Calculations on the reaction Ru(tmm)(CO)3 → Ru(tmm)(CO)2* + CO* (Ru(tmm)(CO)3 = tricarbonyl(trimethylenemethane)ruthenium) at a full inhibitor layer of trichloro(propyl)silane (bound by Si(nPr)Cl3 → SiC3H7Cl2* + Cl*; 2.0 per nm²) on clean copper (111) surface (A = 1.48 nm², P = 10 Pa) with transition-state theory on r2SCAN+rVV10 (remark: not checked against measurements; a spectator ligand has slipped on or left its metal; the inhibitors move aside, over an unknown barrier; with estimated vibrations) yield a Arrhenius activation energy of the reaction from the adsorbed state (250 °C) of 1.87 eV, a log10 of the prefactor of the reaction from the adsorbed state in s⁻¹ (250 °C) of 13.0, a log10 of the rate constant of the reaction from the adsorbed state in s⁻¹ (250 °C) of -5.0, a log10 of the reverse rate constant in s⁻¹ (250 °C) of 12.7 and a log10 of the forward rate per site in s⁻¹, ignoring the reverse reaction (250 °C) of -14.1.
Calculations on the reaction C2H6* → 2 CH3* on Si-terminated C49-TiSi2(021) (axes a < c < b) with harmonic transition-state theory on r2SCAN+rVV10//rev-vdW-DF2 (remark: the same calculation in rev-vdW-DF2 missed its lab check on barriers) yield a log10 of the forward rate constant in s⁻¹ (200 °C) of -9.6, a log10 of the forward rate constant in s⁻¹ (300 °C) of -5.8, a log10 of the forward rate constant in s⁻¹ (400 °C) of -3.1, a log10 of the backward rate constant in s⁻¹ (300 °C, per site at unit coverages) of -15.4 and a log10 of the reaction probability per collision from the gas (300 °C) of -17.9.
With rev-vdW-DF2, we obtain for AlMe3 adsorbed on bare NiSi(010), in the setting Pnma, whose b is the shortest axis (molecularly adsorbed at 0.89 per nm²) (remark: may include a relaxation of the slab itself; the thin slab distorts; the surface is metastable, as it has a lower form; at best metastable, as a reacted form is lower in r2SCAN+rVV10) a shortest bond from adsorbate Al to surface Ni of 2.42 Å.
Calculations on an N atom (in C11H24N3Zr; bonded to 2 C and Zr; accepting an H bond from O; one of 2 alike) of reacted ZrCp(NMe2)3 (turned into C11H24N3Zr (with H from the slab, on O)) on OH/H-terminated Si(100)-(2×1) (one of each per dimer, all OH on the same side of the dimer row) (0.85 nm⁻² coverage) with PBEsol ΔSCF on r2SCAN+rVV10 geometries (remark: its lab check passed, but had no case like this; other products may be lower) yield a core-level N 1s binding energy (from the vacuum level of the adsorbate-free surface, calibrated to one measured line) of 402.25 eV.